First-principles data

polar Pca2₁ HfO2 containing Mg on 9.38% of cation sites together with compensating O-site vacancies on 4.69% of O sites, stress-free, one quasi-random Hf29Mg3O61 cell, single domain, axis 1 the long one and 3 along the polarization as counted from fluorite by r2SCAN (remark: not checked against measurements; uncertain, as one strain is very soft; functionals disagree widely) -> piezoelectric coefficient d33 -1.5 pm/V
polar orthorhombic (Pca21) Hf0.5Zr0.5O2 with Sc on 12.5% of the cation sites and Nb on 12.5% of the cation sites, stress-free, one quasi-random Hf12Zr12Sc4Nb4O64 cell, single domain, axis 1 the long one and 3 along the polarization as counted from fluorite by r²SCAN+rVV10 (remark: not checked against measurements) -> piezoelectric coefficient d33 -2.1 pm/V, piezoelectric coefficient d31 -4.4 pm/V, piezoelectric coefficient d32 -2.7 pm/V, piezoelectric coefficient d15 -4.1 pm/V, piezoelectric coefficient d24 8.0 pm/V, d33,f (clamped film, along c) -4.15 pm/V
wurtzite-structure AlN containing 12.5 at.% boron and 12.5 at.% lanthanum relative to total cations, stress-free, one quasi-random Al36B6La6N48 cell, single domain by HSE06 (remark: the same calculation in r2SCAN+rVV10 missed its lab check; uncertain, as one strain is very soft) -> piezoelectric coefficient d33 8.3 pm/V, piezoelectric coefficient d31 -3.4 pm/V, piezoelectric coefficient d15 -8.4 pm/V
wurtzite-structure AlN containing 8.33 at.% zinc and 4.17 at.% vanadium relative to total cations, stress-free, one quasi-random Al42Zn4V2N48 cell, single domain by r²SCAN+rVV10 (remark: this method missed its lab check) -> piezoelectric coefficient d33 5.3 pm/V, piezoelectric coefficient d31 -2.2 pm/V, piezoelectric coefficient d15 -2.6 pm/V, d33,f (clamped film, along c) 3.93 pm/V
polar orthorhombic (space group No. 29) ZrO2 with Sn on 3.12% of cation sites and uncompensated V_O on 1.56% of the O sublattice, stress-free, one quasi-random Zr31SnO63 cell, single domain, axis 1 the long one and 3 along the polarization as counted from fluorite by r2SCAN (remark: not checked against measurements) -> piezoelectric coefficient d33 -1.2 pm/V, piezoelectric coefficient d31 -4.2 pm/V, piezoelectric coefficient d32 -3.7 pm/V, piezoelectric coefficient d15 -4.4 pm/V, piezoelectric coefficient d24 9.1 pm/V, d33,f (clamped film, along c) -3.53 pm/V
wurtzite GaN in which Be replaces 2.08% of the cations and O replaces 2.08% of the anions, stress-free, one quasi-random Ga47BeN47O cell, single domain by LDA (remark: the same calculation in r2SCAN+rVV10 missed its lab check) -> piezoelectric coefficient d33 2.7 pm/V, piezoelectric coefficient d31 -1.4 pm/V, piezoelectric coefficient d15 -2.8 pm/V, d33,f (clamped film, along c) 2.06 pm/V
wurtzite-structure AlN containing 16.7 at.% magnesium and 16.7 at.% zirconium relative to total cations, stress-free, one quasi-random Al32Mg8Zr8N48 cell, single domain by LDA (remark: the same calculation in r2SCAN+rVV10 missed its lab check) -> piezoelectric coefficient d33 21.4 pm/V, piezoelectric coefficient d31 -7.8 pm/V, piezoelectric coefficient d15 -3.6 pm/V, d33,f (clamped film, along c) 12.10 pm/V
polar orthorhombic (Pca21) Hf0.5Zr0.5O2 with Al on 6.25% of the cation sites and compensating vacancies on 1.56% of the O sites, stress-free, one quasi-random Hf15Zr15Al2O63 cell, single domain, axis 1 the long one and 3 along the polarization as counted from fluorite by HSE06 (remark: not checked against measurements) -> piezoelectric coefficient d33 -1.1 pm/V, piezoelectric coefficient d31 -5.1 pm/V, piezoelectric coefficient d32 -2.0 pm/V, piezoelectric coefficient d15 -5.3 pm/V, piezoelectric coefficient d24 11.4 pm/V, d33,f (clamped film, along c) -2.89 pm/V
polar Pca2₁ Hf0.5Zr0.5O2 containing Sc on 6.25% of cation sites together with compensating O-site vacancies on 1.56% of O sites, stress-free, one quasi-random Hf15Zr15Sc2O63 cell, single domain, axis 1 the long one and 3 along the polarization as counted from fluorite by PBEsol (remark: not checked against measurements) -> piezoelectric coefficient d33 -1.9 pm/V, piezoelectric coefficient d31 -1.9 pm/V, piezoelectric coefficient d32 -2.4 pm/V, piezoelectric coefficient d15 -2.5 pm/V, piezoelectric coefficient d24 8.8 pm/V, d33,f (clamped film, along c) -3.34 pm/V
polar orthorhombic (Pca21) ZrO2 with Er on 6.25% of the cation sites and compensating vacancies on 1.56% of the O sites, stress-free, one quasi-random Zr30Er2O63 cell, single domain, axis 1 the long one and 3 along the polarization as counted from fluorite by HSE06 (remark: not checked against measurements) -> piezoelectric coefficient d33 -1.3 pm/V, piezoelectric coefficient d31 -3.2 pm/V, piezoelectric coefficient d32 -2.7 pm/V, piezoelectric coefficient d15 -3.5 pm/V, piezoelectric coefficient d24 7.6 pm/V, d33,f (clamped film, along c) -3.08 pm/V
w-Zn0.67Mg0.33O:Be with Be at 8.33% of cation sites, stress-free, one quasi-random Zn28Mg16Be4O48 cell, single domain by LDA (remark: the same calculation in r2SCAN+rVV10 missed its lab check) -> piezoelectric coefficient d33 14.1 pm/V, piezoelectric coefficient d31 -6.5 pm/V, piezoelectric coefficient d15 -10.3 pm/V, d33,f (clamped film, along c) 6.97 pm/V
w-AlN:Cr with Cr at 4.17% of cation sites, stress-free, one quasi-random Al46Cr2N48 cell, single domain by r2SCAN (remark: the same calculation in r2SCAN+rVV10 missed its lab check) -> piezoelectric coefficient d33 5.8 pm/V, piezoelectric coefficient d31 -2.3 pm/V, piezoelectric coefficient d15 -2.1 pm/V, d33,f (clamped film, along c) 4.40 pm/V